DFT results

H:Si(100)-2×1 with both atoms of every dimer singly terminated, reaction Si-H* + GeBr4 → Si-GeBr3* + HBr (ligand exchange on a hydrogen-ended surface), simulation cell of area 1.18 nm² / r²SCAN+rVV10 / saddle-point distance R(H···Br) of the bond formed in the reaction: 2.20 angstrom / saddle-point distance R(Ge···Si) of the bond formed in the reaction: 2.97 angstrom / TS bond length of the scissile Si-H bond: 1.79 angstrom / TS bond length of the scissile Ge-Br bond: 3.27 angstrom / lower limit of the transition-state imaginary vibrational frequency: 435 cm^-1